According to r²SCAN+rVV10, Al(HPO4)(H2PO4)·4H2O in P21, no. 4 has a 3p orbital population per Al atom (occupied states) of 0.8, an occupied Al 3p band center relative to the valence band maximum of -5.01 eV, a 1s orbital population per H atom (occupied states) of 0.4, an occupied H 1s band center relative to the valence band maximum of -6.79 eV, a 3p orbital population per P atom (occupied states) of 1.1 and an occupied P 3p band center relative to the valence band maximum of -5.06 eV.
According to r2SCAN meta-GGA, Nb5InCa10O24 in P1, no. 1 has a 5s orbital population per In atom (occupied states) of 0.6, an occupied In 5s band center relative to the valence band maximum of -5.04 eV, a 5p orbital population per In atom (occupied states) of 0.7, an occupied In 5p band center relative to the valence band maximum of -3.12 eV, a 4d orbital population per Nb atom (occupied states) of 2.6 and an occupied Nb 4d band center relative to the valence band maximum of -3.37 eV.
According to r2SCAN meta-GGA, InCo4Y7Ge12 in P4/m, no. 83 has a 5p orbital population per In atom (occupied states) of 2.1, a DOS-weighted average of E − EF over occupied In 5p states of -2.95 eV, a 4s orbital population per Ge atom (occupied states) of 1.4, a DOS-weighted average of E − EF over occupied Ge 4s states of -8.82 eV, a 4p orbital population per Ge atom (occupied states) of 2.8 and a DOS-weighted average of E − EF over occupied Ge 4p states of -3.16 eV.
At the r2SCAN meta-GGA level, Ga2InZr5 in I4/mcm, no. 140 shows a 4s orbital population per Ga atom (occupied states) of 1.1, a DOS-weighted average of E − EF over occupied Ga 4s states of -6.46 eV, a 4p orbital population per Ga atom (occupied states) of 2.4 and a DOS-weighted average of E − EF over occupied Ga 4p states of -2.01 eV.